Computed values

Crystal  Symmetry  Case  Theory  Remark  Result
AgScSeS  R3m  -  r²SCAN  -  largest longitudinal piezoelectric stress constant 0.40 C/m²; longitudinal piezoelectric d constant maximised over direction 15.7 pC/N; maximum piezoelectric strain constant in shear 32.0 pC/N; unsigned hydrostatic piezo coefficient d$_{h}$ 0.2 pC/N; largest longitudinal open-circuit electric field per unit uniaxial stress 96.3 mV m/N; maximum thickness-mode electromechanical coupling coefficient k_t² 1.1 %
VFe$_{4}$AlSi$_{2}$  R$\bar{3}$m  -  r²SCAN  without LO-TO splitting  highest phonon wavenumber at q = 0 (without LO–TO splitting) 397 1/cm
magnesium wolframate  P2/c  n-type carriers  r2SCAN + SOC  -  Seebeck coefficient (1e+18 cm⁻³ doping, 900 K) -788 uV/K; Seebeck coefficient (1e+19 cm⁻³ doping, 900 K) -590 uV/K; Seebeck coefficient (1e+20 cm⁻³ doping, 900 K) -392 uV/K; Seebeck coefficient (1e+21 cm⁻³ doping, 900 K) -198 uV/K
Cs$_{3}$VO(CO$_{3}$)(O$_{2}$)$_{2}$  Cm  -  r²SCAN  signs depend on the cell's orientation  linear EO (Pockels) coefficient r$_{51}$ -3.86 pm/V; linear EO (Pockels) coefficient r$_{13}$ -2.94 pm/V; linear EO (Pockels) coefficient r$_{33}$ -1.91 pm/V; linear EO (Pockels) coefficient r$_{31}$ -1.74 pm/V; linear EO (Pockels) coefficient r$_{62}$ 1.48 pm/V; linear EO (Pockels) coefficient r$_{11}$ -1.36 pm/V
half-Heusler ZrRhSb  -  -  r²SCAN  -  highest phonon frequency ω$_{max}$ 246 1/cm; highest zone-center longitudinal optical phonon frequency 246 1/cm; mean phonon frequency 165 1/cm; Debye temperature from the mean phonon frequency 317 K; largest phonon DOS gap 0 1/cm; ZPE 30.7 meV/atom
SrCrTeO6  P312  -  r²SCAN  -  average frequency weighted by the Sr partial VDOS 124 1/cm; average frequency weighted by the Cr partial VDOS 339 1/cm; average frequency weighted by the Te partial VDOS 245 1/cm; average frequency weighted by the O partial VDOS 459 1/cm
Cs$_{2}$AlP$_{3}$O$_{10}$  P2$_{1}$/c  for T = 600 K  r²SCAN  -  lattice thermal conductivity along the a axis within a single 100 nm grain 0.52 W/m-K; single-grain lattice thermal conductivity κ$_{l}$ (b axis, 100 nm grain) 0.62 W/m-K; κ$_{L}$ ∥ c (within one 100 nm grain) 0.78 W/m-K
rhombohedral neodymium oxide fluoride  R$\bar{3}$m  mobile holes (h⁺)  HSE  -  Seebeck coefficient (1e+18 cm⁻³ doping, 300 K) 709 uV/K; Seebeck coefficient (1e+19 cm⁻³ doping, 300 K) 511 uV/K; Seebeck coefficient (1e+20 cm⁻³ doping, 300 K) 312 uV/K; Seebeck coefficient (1e+21 cm⁻³ doping, 300 K) 119 uV/K
Sr$_{2}$MgWN$_{4}$  Pmmn  n-type carriers  r2SCAN + SOC  -  Seebeck coefficient (1e+18 cm⁻³ doping, 600 K) -628 uV/K; Seebeck coefficient (1e+19 cm⁻³ doping, 600 K) -430 uV/K; Seebeck coefficient (1e+20 cm⁻³ doping, 600 K) -234 uV/K; Seebeck coefficient (1e+21 cm⁻³ doping, 600 K) -70 uV/K
SrZnAsO  P$\bar{3}$m1  -  r²SCAN  -  root-mean-square displacement of strontium along the c axis at 298 K 0.082 Å; u$_{rms}$,⊥c(Sr, 298 K) 0.088 Å; root-mean-square displacement of zinc along the c axis at 298 K 0.091 Å; u$_{rms}$,⊥c(Zn, 298 K) 0.096 Å; root-mean-square displacement of arsenic along the c axis at 298 K 0.081 Å; u$_{rms}$,⊥c(As, 298 K) 0.089 Å
Cu$_{2}$Mg$_{7}$O$_{9}$  P$\bar{1}$  for T = 600 K  r²SCAN  -  median mean free path of heat-carrying phonons 17 nm; median phonon group velocity (heat-carrying modes) 4.6 km/s; median lifetime of the phonons responsible for heat conduction 3.3 ps
CaMg$_{2}$As$_{2}$  P$\bar{3}$m1  XPS As 3d signal, reference: arsenic, in space group 166  r²SCAN  -  BE relative to the VBM 39.65 eV; core-level binding energy shift -2.05 eV; core-level shift excluding final-state screening -2.63 eV; screening contribution to the core-level shift 0.58 eV
Ag$_{2}$HgSiSe$_{2}$S$_{2}$  C2  mobile holes (h⁺)  r2SCAN + SOC  The undoped crystal's own electrons and holes change the coefficient by 10 μV/K or more up to 10¹⁸ per cm³ at 600 K and up to 10¹⁹ at 900 K, and the second set's often at heavier doping and lower temperature too. Those values, of which some even have their sign reversed, hang on the gap, and on giving electrons and holes the same relaxation time. r2SCAN usually makes a gap too narrow. HSE06 gives these bands a gap of 1.25 eV  Seebeck coefficient (1e+18 cm⁻³ doping, 600 K) 616 uV/K; Seebeck coefficient (1e+19 cm⁻³ doping, 600 K) 461 uV/K; Seebeck coefficient (1e+20 cm⁻³ doping, 600 K) 268 uV/K; Seebeck coefficient (1e+21 cm⁻³ doping, 600 K) 114 uV/K
MoO(PO$_{4}$)  Cc  for T = 600 K  r2SCAN+U  -  median mean free path of heat-carrying phonons 11 nm; median phonon group velocity (heat-carrying modes) 3.1 km/s; median lifetime of the phonons responsible for heat conduction 3.2 ps
MgZnO2  I-42d  -  r²SCAN  -  vibrational contribution to the free energy at 50 K 67 meV/atom; vibrational contribution to the free energy at 100 K 66 meV/atom; vibrational contribution to the free energy at 200 K 58 meV/atom; vibrational contribution to the free energy at 298 K 43 meV/atom; vibrational contribution to the free energy at 600 K -40 meV/atom; vibrational contribution to the free energy at 1000 K -205 meV/atom
half-Heusler ZrCoSb  F$\bar{4}$3m  -  r²SCAN  -  specific heat at constant volume at 298 K 0.256 J g⁻¹ K⁻¹